| formula | space group | system | functional | remark | result |
|---|---|---|---|---|---|
| Sr2Hf3O8 | C2/m | interstitial Li | r2SCAN, against HSE06's band edges | - | defect's donor level, below the conduction-band bottom 0.55 eV; defect's deepest level, from the nearer band edge 0.55 eV |
| silver magnesium gallium telluride AgMg2GaTe4 | No. 121 | calcium incorporated on the gallium sublattice (Ca_Ga) | r2SCAN+rVV10, against HSE06's band edges | - | defect's donor level, below the conduction-band bottom 1.76 eV; defect's acceptor level, above the valence-band top 0.42 eV; defect's deepest level, from the nearer band edge 0.42 eV |
| orthorhombic Bi2Se3 | Pnma | P on Se's site | r2SCAN+rVV10, against HSE06's band edges | - | defect's donor level, below the conduction-band bottom 0.74 eV; defect's acceptor level, above the valence-band top 0.79 eV; defect's deepest level, from the nearer band edge 0.74 eV |
| titanium tin oxide Ti2SnO6 | No. 162 | cobalt incorporated on the tin sublattice (Co_Sn) | r2SCAN, against HSE06's band edges | - | defect's donor level, below the conduction-band bottom 2.56 eV; defect's acceptor level, above the valence-band top 1.06 eV; defect's deepest level, from the nearer band edge 1.68 eV |
| BaCa6O(PO4)4 | No. 166 | fluorine in an interstitial position (F_i) | r2SCAN, against HSE06's band edges | - | defect's donor level, below the conduction-band bottom 4.89 eV; defect's acceptor level, above the valence-band top 1.57 eV; defect's deepest level, from the nearer band edge 1.57 eV |
| zinc molybdenum oxide Zn2Mo3O8 | No. 186 | iron incorporated on the molybdenum sublattice (Fe_Mo) | r2SCAN, against HSE06's band edges | - | defect's donor level, below the conduction-band bottom 2.24 eV; defect's acceptor level, above the valence-band top 1.56 eV; defect's deepest level, from the nearer band edge 1.36 eV; peak of the defect's emission 0.86 eV; defect's classical barrier to capture 0.26 eV |
| copper indium aluminum telluride Cu2InAlTe4 | No. 82 | vanadium incorporated on the copper sublattice | r2SCAN+rVV10, against HSE06's band edges | - | defect's donor level, below the conduction-band bottom 0.45 eV; defect's deepest level, from the nearer band edge 0.45 eV; peak of the defect's emission 0.91 eV; defect's classical barrier to capture 1.08 eV |
| HP3-silicon(IV) sulfide | - | tantalum incorporated on the silicon sublattice (Ta_Si) | r2SCAN, against HSE06's band edges | - | defect's donor level, below the conduction-band bottom 2.16 eV; defect's acceptor level, above the valence-band top 3.44 eV; defect's deepest level, from the nearer band edge 2.05 eV |
| copper mercury aluminum sulfide CuHg2AlS4 | No. 82 | nickel in an interstitial position (Ni_i) | r2SCAN, against HSE06's band edges | - | defect's donor level, below the conduction-band bottom 0.44 eV; defect's deepest level, from the nearer band edge 0.44 eV |
| indium gallium nitride InGa3N4 | No. 8 | iron incorporated on the gallium sublattice (Fe_Ga) | r2SCAN, against HSE06's band edges | - | defect's donor level, below the conduction-band bottom 1.75 eV; defect's deepest level, from the nearer band edge 0.43 eV |
| lead zirconium oxide (PbZrO3) | No. 55 | vanadium incorporated on the zirconium sublattice | r2SCAN, against HSE06's band edges | - | defect's donor level, below the conduction-band bottom 1.95 eV; defect's acceptor level, above the valence-band top 2.36 eV; defect's deepest level, from the nearer band edge 1.91 eV; peak of the defect's emission 0.92 eV; defect's classical barrier to capture 0.21 eV |
| CuGaOS | No. 14 | sodium in an interstitial position (Na_i) | a hydrogen-like model (on r2SCAN's band mass) | a hydrogen-like estimate | defect's donor level, below the conduction-band bottom 0.03 eV; defect's deepest level, from the nearer band edge 0.03 eV |